Simulation summary

Task: estimate the hybrid DFT (HSE06) result for the (001) face of F4Zr (space group P21/c) (film thickness 7.7 Å).
Answer: ionisation energy 11.8 eV

Task: estimate the WC result for a Br(Cl) center (site 2 of 3) in β-Cl3NY2 (sublattice concentration 1/18).
Answer: calculated largest E_g near the Fermi energy 1.949 eV and calculated E_gap (HOMO-LUMO) 1.949 eV

Task: estimate the hybrid DFT (HSE06) result for Ba2Cu2Sc2Se5Te (space group Amm2).
Answer: calculated E_g 1.2 eV

Task: estimate the hybrid DFT (HSE06) result for the (110) face of CaSr3Zn2 (space group P4mm) (film thickness 8.1 Å) (remark: doubtful: it includes the strain energy of another functional's geometry).
Answer: surface energy γ 0.5 J/m²